TASK predicts that HfTiSn₂C₄ [P3m1] (-3% biaxial strain in the (11-20) plane, other dimensions held) has a calculated minimum direct band gap of 1.881 eV.
HSE06 gives AgZnPO₄ [I4̄] (+1.6% biaxial strain in the (001) plane, other dimensions held) a calculated minimum direct band gap of 4.347 eV, a strain energy per atom of 3.574 meV atom⁻¹ and a ⟨σ∥⟩ (tension positive) of 2.387 GPa.
LC-ωPBE+SOC predicts that HfTiN₂S [I4mm] has a calculated minimum direct band gap of 6.495 eV, an elastic constant C11 of 203.9 GPa, an elastic constant C12 of 125.5 GPa, an elastic constant C13 of 107.2 GPa, an elastic constant C33 of 274.6 GPa and an elastic constant C44 of 0.09 GPa.
GW (G0W0@HSE06) gives TeSeO₆ [R3̄] (+2.4% uniaxial strain along [0001], other dimensions held) a calculated minimum direct band gap of 2.979 eV.
GW (G0W0@HSE06) predicts that KLiS [P6̄m2] has a calculated minimum direct band gap of 4.807 eV.
PBEsol+D3 predicts that GaAl₂As₃ [P31m] has a calculated minimum direct band gap of 1.089 eV.
PBEsol predicts that ScAlO3 [P21/m] (+1.5% biaxial strain in the (100) plane) has a calculated minimum direct band gap of 5.042 eV.
DD-RSH-CAM gives YTeH [P6̄m2] (-1.2% uniaxial strain along [0001]) a calculated minimum direct band gap of 2.154 eV.
HSE06 predicts that SiGe₇ [P4̄m2] (-2% uniaxial strain along [110]) has a calculated minimum direct band gap of 1.045 eV, a strain energy per atom of 3.062 meV atom⁻¹ and an applied uniaxial stress (σ > 0 for tension) of -2.148 GPa.
HISS+SOC gives Ti₂Ru₃Sn [P3̄m1] a calculated minimum direct band gap of 1.781 eV.
evGW0@PBEsol gives ZnS [P3m1] (+3.6% shear strain between [0001] and [1-100]) a calculated minimum direct band gap of 3.468 eV. Experiment gives unstrained ZnS (sphalerite, F-43m) a band gap of 3.7 eV (0 K).
GLLB-SC predicts that In₂S₃ [Imm2] (-1% uniaxial strain along [100]) has a calculated minimum direct band gap of 2.253 eV. Experiment gives unstrained In2S3 (β, I41/amd) a smallest direct gap of 2.03 eV (300 K, optical).